{"formula": "Zn3HgSeTe3", "sg": "#160", "xc": "HSE06", "volume per atom [Å^3/atom]": 29.0}
{"formula": "Ga2Cr5Zr", "sg": "#115", "xc": "PBEsol", "bulk modulus B [GPa]": 181}
{"formula": "ScBa2AsO6", "sg": "#225", "xc": "rVV10", "calculated energy band gap [eV]": 2.82}
{"formula": "ordered Sn0.4Si0.2Ge0.4", "sg": "#160", "xc": "HSE06", "remark": "doubtful", "calculated lowest direct band-gap energy E_dir [eV]": 0.210}
{"formula": "Au2ThNa2Se4", "sg": "#12", "xc": "PBEsol", "volume per atom [Å^3/atom]": 23.8}
{"formula": "1T-vanadium ditelluride", "sg": "#164", "case": "-1.5% biaxial strain parallel to (0001)", "xc": "HSE06+D3(BJ)", "net magnetization [μB per atom]": 0.50}
{"formula": "silver bismuth telluride (AgBiTe2)", "sg": "#166", "xc": "PBEsol", "remark": "without LO-TO splitting", "highest phonon wavenumber at q = 0 (without LO–TO splitting) [cm^-1]": 117}
{"formula": "InRbCs2I4", "sg": "#10", "xc": "PET-OMat-S+D3(BJ) (machine-learned potential)", "bulk modulus B [GPa]": 12}
{"formula": "Ca2SbH", "sg": "#129", "xc": "PBEsol", "volume per atom [Å^3/atom]": 22.0}
{"formula": "BeO", "sg": "P42/mnm", "xc": "PBEsol+D3", "formation enthalpy [eV/atom]": -2.78, "measured": "BeO (P63mc): formation enthalpy = -611 kJ/mol (298 K)"}
{"formula": "Pt2Ta2HfS10", "sg": "#12", "case": "under biaxial strain of +1.5% in the (100) plane, other dimensions fixed", "xc": "TM", "density of states within about 0.4 eV of the Fermi energy [states/eV per atom]": 0.318}
{"formula": "CoMg", "sg": "#123", "xc": "LDA", "remark": "without LO-TO splitting", "highest phonon wavenumber at q = 0 (without LO–TO splitting) [cm^-1]": 314}